Simulation summary

Compound; Case; Method; Remark; Minimum energy thermochemically required for the reaction at 0 K [eV]
the gas-phase dissociative ionization e⁻ + SiMeF3 → SiF3 + CH3⁺ + 2 e⁻; -; PBE0-D3(BJ)//ωB97X-D3(BJ); not checked against measurements; 14.21
the gas-phase dissociative electron attachment e⁻ + AuCl(PMe3) → Au(PMe3)⁻ (as loosely held pieces) + Cl; -; PBE0-D3(BJ)//ωB97X-D3(BJ); not checked against measurements; 3.57
dissociative attachment of a free electron to PBr2 (gas phase, products PBr⁻ and Br); -; PBE0-D3(BJ)//ωB97X-D3(BJ); not checked against measurements; 1.55
gas-phase dissociative ionization e⁻ + AlCl2(NMe2) → AlCl2 + NMe2⁺ + 2 e⁻; -; ωB97M-V//ωB97X-D3(BJ); "not checked against measurements; a ground state's spin is unsure; the ion is taken intact, though it has a lower isomer"; 12.87
the gas-phase dissociative electron attachment e⁻ + WH2Cl2 → WHCl2 + H⁻; -; PBE0-D3(BJ)//ωB97X-D3(BJ); not checked against measurements; 2.23
process e⁻ + WO2(NH2)2 → WO2(NH2)⁻ + NH2 (DEA, gas phase); -; B2GP-PLYP-D3(BJ)//ωB97X-D3(BJ); not checked against measurements; 2.58
gas-phase dissociative electron attachment e⁻ + Nb(NtBu) → Nb + NtBu⁻; -; B2GP-PLYP-D3(BJ)//ωB97X-D3(BJ); not checked against measurements; 5.35
gas-phase dissociative electron attachment e⁻ + CoCp(CNMe) → Co(CNMe) + Cp⁻; CNMe: methyl isocyanide; PBE0-D3(BJ)//ωB97X-D3(BJ); not checked against measurements; 2.07
electron-induced heterolysis SiH(NH2)2 → SiH(NH2)⁺ + NH2⁻ in the gas phase; -; ωB97M-V//ωB97X-D3(BJ); not checked against measurements; 10.47
dissociative (e,2e) ionization of gas-phase HfCl4(C2H4) to C2H4⁺ and neutral HfCl4; -; ωB97M-V//ωB97X-D3(BJ); not checked against measurements; 10.44
the gas-phase dissociative ionization e⁻ + CH2FCH=CH2 → CH2FCCH2 + H⁺ + 2 e⁻; parent molecule: 3-fluoropropene; r2SCAN-D4//ωB97X-D3(BJ); -; 17.99
ZrI2⁺ + I + 2e⁻ channel in electron ionization of gaseous ZrI3; -; B2GP-PLYP-D3(BJ)//ωB97X-D3(BJ); "not checked against measurements; includes a large, rough spin-orbit shift"; 10.80
the gas-phase dissociative ionization e⁻ + MoF5Cl → MoF4Cl⁺ + F + 2 e⁻; -; ωB97M-V//ωB97X-D3(BJ); not checked against measurements; 13.15
dissociative attachment of a free electron to NHCl (gas phase, products NCl⁻ and H); -; PBE0-D3(BJ)//ωB97X-D3(BJ); not checked against measurements; 2.64
Zn(O2CH)⁺ + Cl + 2e⁻ channel in electron ionization of gaseous ZnCl(O2CH); -; B2GP-PLYP-D3(BJ)//ωB97X-D3(BJ); not checked against measurements; 12.61
gas-phase dissociative electron attachment e⁻ + AlEt2Cl → AlEt2 + Cl⁻; -; CCSD(T)//ωB97X-D3(BJ); not checked against measurements; 1.75